Calculations on a sheet of Mo2S2SeTe (space group Cm) (1 layer) with rMGGAC yield an electron effective mass m* of 0.58 mₑ. Calculations on tetragonal Ga₄Mo₂Zr (space group I4/mmm) with vdW-DF-cx (remark: doubtful: it includes the strain energy of another functional's geometry) yield a formation enthalpy of -0.3 eV per atom. Calculations on neutral Va_S (next to 2 Cd and 4 Mg) in orthorhombic Cd₂Mg₂S₃Te (space group Cmmm) (32-atom cell, from the pure elements) with r2SCAN meta-GGA (remark: doubtful: it includes the strain energy of another functional's geometry) yield a formation energy E_f of 3.3 eV. With HSE03, we obtain for the (100) facet of tetragonal Cu₂GdGe₂ (space group I4/mmm) (8.1 Å film) (remark: doubtful: it includes the strain energy of another functional's geometry) a surface energy per unit area of 1.5 J/m².